DFT results

Q: What does DFT-r2SCAN give for Ga5AlSb6 [C222]?
A: The cell parameter a is 6.142 Å, the b is 18.41 Å, the unit-cell edge length c is 6.142 Å, the density is 5.290 g cm⁻³ and the average nearest-neighbour interatomic distance is 2.657 Å.

Q: What does DFT-HSE06 give for ZrRuCoSi2 [I-4m2]?
A: The DOS within ~0.2 eV of EF is 0.335 states/eV per atom.

Q: What does optB88-vdW give for Ba2SrNa [P4mm]?
A: The DOS within ~0.2 eV of EF is 1.367 states/eV per atom and the ⟨vF⟩ is 2.140 10⁵ m/s.

Q: What does DFT-r2SCAN give for TiAg2In [P2/m] (remark: without LO-TO splitting)?
A: The highest optical phonon frequency at Γ is 215 cm-1.

Task: estimate the DFT-HSE06 result for SnB2ZrS3O3 [P1] (with the lattice vectors of PbB2ZrS3O3).
Answer: calculated min. direct gap 3.029 eV

Task: estimate the SCAN+rVV10 result for ordered In0.5Ga0.5S0.5Se0.5 [Pm].
Answer: orientationally averaged effective hole mass (harmonic average) 0.317 m_0

Q: What does DFT-HSE06 give for cubic perovskite BaFeO3 (at a pressure of 6 GPa)?
A: The DOS within ~0.2 eV of EF is 0.086 states/eV per atom, the spin polarisation in the vicinity of the Fermi level is 100 % and the largest on-site spin moment is 3.671 Bohr magnetons.

Q: What does DFT-PBEsol give for ordered Sc0.75Ga0.25N [Cmmm] (-1.5% isotropic strain within the (010) plane)?
A: The frequency of the lowest Γ-point optical mode (negative values denote imaginary frequencies) is 59.30 cm-1.

Q: What does HSEsol give for WSn2SSe5 [P3m1]?
A: The calculated band gap is 0.0 eV.

When GaN (P63mc) is measured, the thermal conductivity is 2 W/(cm K) (single crystal, 1e+18 carriers per cm³, along c, 298 K, n-type, laser flash). When unstrained GaN (P63mc) is measured, the thermal conductivity is 1.95 W/(cm K), or 195 W/(m K).
Task: estimate the DFT-r2SCAN result for B1 GaN (uniaxial strain ∥ [001]: +2%) (remark: doubtful: two programs disagree under PBEsol).
Answer: average lattice thermal conductivity at 300 K 9.741 W m-1 K-1, lattice thermal conductivity κL along c at 300 K 9.182 W m-1 K-1 and average κL at 300 K (isotopically pure) 9.788 W m-1 K-1

Q: What does PET-OMat-S (machine-learned potential) give for LaCu2Ga3 [P6/mmm] (+0.8% biaxial strain in the (10-10) plane)?
A: The frequency of the lowest Γ-point optical mode (negative values denote imaginary frequencies) is 68.75 cm-1.

Q: What does CHGNet 0.3.0 (machine-learned potential) give for AlCuN [P4/nmm] (at a pressure of 12 GPa)?
A: The frequency of the lowest Γ-point optical mode (negative values denote imaginary frequencies) is -49.74 cm-1.

Task: estimate the BEEF-vdW result for ordered Cs0.2Rb0.2Li0.6I [Cm].
Answer: volume per atom 40 Å³ per atom

Q: What does DFT-PBEsol give for La2NiGa3 [Pmm2]?
A: The K0 is 74 GPa.

Task: estimate the PET-OMat-S+D3(BJ) (machine-learned potential) result for BaV2O6 [Pbam] (on the lattice of BaNb2O6).
Answer: frequency of the lowest Γ-point optical mode (negative values denote imaginary frequencies) -433.6 cm-1

Q: What does HSE03 give for Hf6Mo3TlIn2 [Cmmm]?
A: The DOS within ~0.4 eV of EF is 0.433 states/eV per atom and the ΔE_mix vs. P4/mmm Hf2MoIn and P4/mmm Hf2MoTl is 0.776 meV per atom.

Task: estimate the AM05 result for Cs2H2FCl3 [Fmm2] (uniaxial strain ∥ [100]: +2.4%).
Answer: volume per atom 30 Å³ per atom

Task: estimate the r2SCANh+SOC result for MgHg6Se5Te2 [R3m] (remark: doubtful: the gap is so narrow that the bands may be crossed or inverted).
Answer: calculated min. direct gap 0.118 eV

Task: estimate the DFT-PBEsol result for Sb3O4Br [P4/mmm].
Answer: volume per atom 16 Å³ per atom

Q: What does r2SCAN+rVV10 give for HfWMo2Te8 [C2] (remark: without LO-TO splitting)?
A: The highest optical phonon frequency at Γ is 257 cm-1.

Q: What does EV93 give for MgPb3Sn2S6 [C2/m] (at a pressure of 4 GPa)?
A: The calculated band gap is 0.2 eV.

As measured, Bi2O3 (P21/c) has a band gap of 2.8 eV (approximate).
Task: estimate the DFT-r2SCAN result for bismite (Bi2O3).
Answer: calculated band gap 2.8 eV

Task: estimate the r2SCAN+SOC result for ZrTa2C [Cmmm].
Answer: formation enthalpy -0.5 eV per atom

Q: What does PET-OMAD-S (machine-learned potential) give for V4CrFe [P4/mmm] (+1% isotropic strain within the (001) plane)?
A: The E_strained − E_unstrained is 2.865 meV per atom and the ⟨σ∥⟩ (tension positive) is 3.783 GPa.